1. C₁₀H₁₃ClO₂ in P2₁: r2SCAN+rVV10 band gap pressure coefficient -68.0 meV/GPa, calculated volumetric deformation potential of the energy gap 0.83 eV, calculated volume deformation potential of the minimum direct band gap 0.84 eV, bulk modulus 12.3 GPa